MS-PBEl predicts that Y₈ZnAl₂(100) (space group C2/m) (8.8 Å thick film) has a work function of 3.12 eV.
DFT-r2SCAN gives a film with its surfaces parallel to the (001) planes of VFe₂Pt₂ (approximately 8 Å in thickness, {110}-oriented in the parent tetragonal frame, iridium in place of the outermost platinum) (remark: doubtful) a work function of 4.58 eV.
rev-vdW-DF2 gives a 2D form of HfNbSnS₆ (space group P312) (thickness 1 layer) a work function of 5.96 eV.
optB88-vdW predicts that RuIr₃(0001) (space group P6₃/mmc) (10.9 Å thick film) has a work function of 5.33 eV.
DFT-HSE06 gives Sr₅Mg₄Zn(101) (space group P4/mmm) (8.0 Å thick film) a work function of 2.86 eV.
DFT-r2SCAN predicts that URu₂Si₂(100) (space group I4/mmm) (6.2 Å thick film) (remark: not the ground state) has a work function of 4.11 eV.
DFT-PBEsol predicts that the (001) surface of FeAsTe (space group P21/c) (11.2 Å film) has a work function of 4.65 eV.
r2SCAN+D3(BJ) predicts that a 2D form of W₂Se₃Te (space group Pm) (N = 2 layers) (remark: doubtful) has a work function of 5.25 eV.